First-principles data

A film, in (010) orientation, of ZrAuInTe$_{3}$ (~8 Å thick, indexed on the ordered crystal's axes, outermost In replaced by Hg) was studied in MS1, where its electron work function equals 5.19 eV.
Within DFT (PBEsol), the (100) surface of GaCuPt$_{2}$Sr in I$\bar{4}$m2 (slab thickness = 6.3 Å) is found to have an electron work function of 3.80 eV.